Task: estimate the r2SCAN+D3(BJ) result for TaPtSe3Te (Cm, #8).
Answer: density of states within about 0.4 eV of the Fermi level 0.462 states/eV per atom

Task: estimate the PBEsol result for Y on the Hf site in Hf3Zn3N (Fd-3m, #227) (1 in 12).
Answer: substitution energy 0.4 eV

Task: estimate the TASK result for the neutral C interstitial in Hf2Pd3Ag (P4mm, #99) (24-atom cell).
Answer: density of states within about 0.4 eV of the Fermi level 0.273 states/eV per atom

Q: What does PET-OMat-S (machine-learned potential) give for the (10-10) surface plane of Ti2CuAl3 (P6_3/mmc, #194) (4.4 Å film)?
A: The surface energy is 1.6 J/m2.

Task: estimate the PET-OMAD-S (machine-learned potential) result for YPtAg2 (I4/mmm, #139).
Answer: volume 18 Å³/atom

Q: What does r2SCAN give for the (10-10) surface plane of Sc3RuAl3Sn2 (P-62m, #189) (6.0 Å film)?
A: The density of states within about 0.2 eV of the Fermi level is 0.684 states/eV per atom.

Q: What does HSE06 give for the (010) surface plane of CuHgInTe3 (Cm, #8) (4.4 Å film)?
A: The ionization potential is 5.3 eV.

Task: estimate the r2SCAN result for Bi on the In site in Sc3In2Te6 (C2/m, #12) (1 in 6).
Answer: lattice constant a 7.295 Å, lattice constant b 12.63 Å, lattice constant c 8.005 Å, mean distance from the doped site to its 6 nearest neighbours 3.170 Å and change in volume per atom 1.193 %

Q: What does HSE06 give for Si on the Ge site in Sc4Rh7Ge6 (Im-3m, #229) (1 in 12)?
A: The density of states within about 0.4 eV of the Fermi level is 0.329 states/eV per atom.

Task: estimate the HSE03 result for the (010) surface plane of Sc2Se3 (P2_1/m, #11) (9.5 Å film).
Answer: calculated band gap 2.0 eV
In experiments on bulk Sc2Se3 (Fddd), the band gap is 2.13 eV.

Q: What does HSE06 give for a neutral Y vacancy in LaYSeS (R3m) (28-atom cell, from the pure elements) (remark: doubtful: it includes the strain energy of another functional's geometry)?
A: The formation energy is 1.8 eV.

Task: estimate the PBEsol result for Au6Sn2Bi (C2/c).
Answer: formation energy 0.0 eV/atom